InP:Hg (F-43m, N_Hg = 6.1×10²⁰ cm⁻³, 3.12% of In sites), ordered array of neutral impurities with -43m local symmetry, at the pure host's r2SCAN+rVV10 lattice parameters
functional: r2SCAN
remark: not checked against measurements
mean radius R_1 of the first coordination shell of Hg: 2.549 Å
magnitude of the Hg off-centring from the lattice site: 0.00 Å
mean undoped-host bond length at the substitution site: 2.549 Å